First-principles data

We ran HSE06 on Be on C's site next to Sn on C's site in C in Fd-3m (charge -1, spin 1/2, about C3v symmetry, nucleus: Be with 6 C at 1.62 to 2.06 Å and 1 Sn at 1.96 Å, part of the defect and with the most spin) and found that its principal ⁹Be hyperfine value (smallest in size) is -34.3 MHz, its principal ⁹Be hyperfine value (middle in size) is -34.3 MHz and its principal ⁹Be hyperfine value (largest in size) is -47 MHz.